| Formula | Space group | Theory | Density [g/cm³] | Energy above competing phases [meV/atom] | Cohesive energy [eV/atom] | States at Fermi level [per eV per atom] |
|---|---|---|---|---|---|---|
| La4Eu3Rh4Te5 | R-3m | GGA-PBE | 7.15 | 14 | 4.88 | 0.30 |